Calculated properties

formula  space group  system  theory  mean outward shift of the defect site's first shell of neighbours [Å]  largest shift of a host atom [Å]
WSn3S8  R-3m, No. 166  neutral S-site vacancy (next to 3 Sn), 24-atom supercell  DFT-PBE  0.043  0.166
HfSnS4  P-3m1, No. 164  neutral Hf-site vacancy, 24-atom supercell  PBE+D3(BJ)  -0.019  0.065